First-principles data

r²SCAN+rVV10 gives one Xe atom in SiO2 (amorphous) (guest at the saddle point in one glass model's migration bottleneck, inside a ring with 9 Si and 9 O members, centred 2.59 Å from the nearest atom before gas insertion, tightest contact Xe to O 2.93 Å) (remark: a learned potential made the glass) a rigid-host harmonic ω_max of the guest of 130 1/cm and a 2nd highest harmonic frequency from the guest-only partial Hessian of 60 1/cm.
r²SCAN+rVV10 gives one NH3 molecule in phosphosilicate glass with one P to eight Si (modelled as Si32P4O74) (at one cell's lowest site, centred 2.05 Å from the nearest atom of the undisturbed glass, closest contact N to Si 1.99 Å, at rest) (remark: the glass is a bond-switching model) a rigid-host harmonic ω_max of the guest of 3500 1/cm, a 2nd highest harmonic frequency from the guest-only partial Hessian of 3480 1/cm, a 3rd highest harmonic eigenfrequency of the guest with the glass immobilised of 3380 1/cm, a harmonic wavenumber ν̃ of the 4th highest guest mode in a rigid glass matrix of 1620 1/cm, a harmonic wavenumber ν̃ of the 5th highest guest mode in a rigid glass matrix of 1580 1/cm and a harmonic wavenumber ν̃ of the 6th highest guest mode in a rigid glass matrix of 1370 1/cm.